DFT results

formula, case, theory, remark, TS energy vs. gas-phase reactant [eV]
(CH₃)₂NNH₂* → N(CH₃)₂* + NH₂* on Rh(111) precovered with 9.9 F atoms/nm², 1.01 nm² cell, rev-vdW-DF2, "this method missed its lab check on clean surfaces' barriers; the barrier may be too high, as the path starts above the reactants' lowest state; any barrier to entering the layer is left out", -1.78